First-principles data

crystal	space group	system	functional	result
In2SnS	I-42d	+2.25% uniaxial strain along [110]	PBEsol	volume 31 Å³/atom
Hf2Ir2BiSb	P-4m2	-	LDA	elastic Debye temperature 268.0 K